V_O near the SiO2/GaN interface on the polar faces of GaN, a-SiO2/GaN(000-1) N-face, interface 2, 1.4 Å into the a-SiO2; TASK (remark: one site in one model; shallow levels aren't counted; includes a wider rearrangement of the stack); stable charge state at the VBM of GaN 2 e; thermodynamically stable charge state at EF = E_CBM in GaN 0.00 e